Computed values

At the LDA level, the (110) surface of Ni3ZnAl2 (P4/mmm) (4.1 Å film) shows a density of states within about 0.2 eV of the Fermi energy of 0.652 states/eV per atom.

At the HSE06 level, Cr2HfVN4 (R3m, no. 160) shows a density of states within about 0.2 eV of the Fermi energy of 0.086 states/eV per atom, a spin polarisation of the electronic states near the Fermi level of -70.29 % and a highest spin moment of any atom of 2.658 Bohr magnetons.